Computed values

Task: estimate the MACE-MPA-0 (machine-learned potential) result for SrCaLa2Pt (P4/mmm, tetragonal).
Answer: elastic constant C44 11.08 GPa, Poisson's ratio (Hill average) 0.324, longitudinal speed of sound in a polycrystal 3.127 km/s, transverse speed of sound in a polycrystal 1.597 km/s and elastic Debye temperature 156.8 K

Q: What does GGA-PBEsol give for Ge3Si6C (Cm, monoclinic) ([001] axis strained uniaxially by +3%)?
A: The energy relative to the unstrained cell is 9.761 meV/atom and the uniaxial stress, positive in tension is 5.551 GPa.